Computed values

aqueous [Cu(C3H5O3)(H2O)2], T-shaped, singlet, ligand bound by 1 carboxyl O, protonated at alcohol O; ligand, in any protonation state: L-lactate
functional: B3LYP-D4/C-PCM with 12 explicit outer waters
mean bond length from Cu to the ligand's carboxyl O: 1.946 Å
mean bond length from Cu to water: 2.111 Å
number of hydrogen bonds donated to the outer waters: 4
number of hydrogen bonds accepted from the outer waters: 6